Computed values

At the r2SCAN+rVV10 level, the (100) surface of yttrium monohydride (YH) (P4_2/mmc) shows a surface energy of 1.17 J/m².
According to r²SCAN, the CuAcSi (10-11) surface (P-6m2) has a surface energy of 1.01 J/m².
According to r2SCAN+rVV10, the (101) surface of HfSeS (P2/m) has a surface energy of 0.29 J/m².
At the r²SCAN level, the (010) surface of Be4P6N12S (Cm) (another cut) shows a surface energy of 1.62 J/m².
At the r²SCAN level, the (211) surface of ZrCu2Zn (Fm-3m) shows a surface energy of 1.85 J/m².
At the PBE level, the (100) surface of Th4Sn3 (I-43d) shows a surface energy of 1.07 J/m².
According to PBE, the PtCsSb (11-20) surface (P6_3/mmc) has a surface energy of 0.24 J/m².
According to r²SCAN, the GeNbS2 (0001) surface (P-6m2) (remark: perhaps lowered by a distortion) has a surface energy of 0.35 J/m².
At the r²SCAN level, the (110) surface of Nb4PtSiSb2 (I4/mcm) (another cut) (remark: perhaps lowered by a distortion) shows a surface energy of 1.20 J/m².
At the r²SCAN level, the In4NiK (001) surface (P4/nbm) (ISPIN = 1) shows a surface energy of 0.34 J/m².
At the r²SCAN level, the PdPt2Si (101) surface (I4/mcm) shows a surface energy of 1.46 J/m².
According to r²SCAN, the PtCaSi (101) surface (I4_1md) has a surface energy of 1.16 J/m².